Simulation summary

According to DFT-PBEsol, V substituting for Zr in Zr3Zn3N (Fd-3m) (1 in 12) has a density of electronic states g(E) within roughly 0.4 eV on either side of the Fermi level of 0.655 states/eV per atom.
According to DFT-r2SCAN, Pb substituting for In (site 2 of 2) in ordered Sc4.5In1.5N (P-3m1) (1-in-6 replacement) has a density of electronic states g(E) within roughly 0.4 eV on either side of the Fermi level of 0.822 states/eV per atom.
At the BEEF-vdW level, MnRh6Ta (P4/mmm) shows a density of electronic states g(E) within roughly 0.4 eV on either side of the Fermi level of 1.032 states/eV per atom, a spin polarization P close to the Fermi level of 17.19 % and a highest spin moment of any atom of 3.524 μ_B.
According to BEEF-vdW, RhPt8 (I4/mmm) has a density of electronic states g(E) within roughly 0.4 eV on either side of the Fermi level of 1.688 states/eV per atom.
According to r2SCAN+SOC, Te substituting for Sb (site 1 of 2) in ordered In0.75Ga0.25Sb (C2) (1-in-12 replacement) has a density of electronic states g(E) within roughly 0.4 eV on either side of the Fermi level of 0.391 states/eV per atom.
At the DFT-HSE06 level, a neutral Al antisite on the Y site in CsCl-type AlY (periodic cell with 32 atoms) shows a density of electronic states g(E) within roughly 0.4 eV on either side of the Fermi level of 0.342 states/eV per atom.
At the TM level, Sr substituting for In (3-fold site) in In3Se4 (R-3m) (1 in 12) (remark: doubtful) shows a density of electronic states g(E) within roughly 0.4 eV on either side of the Fermi level of 0.186 states/eV per atom.
At the WC level, Pb substituting for Ga (site 2 of 3) in Ga4PdSr2Zn3 (C222) (1-in-12 replacement) shows a density of electronic states g(E) within roughly 0.4 eV on either side of the Fermi level of 0.426 states/eV per atom.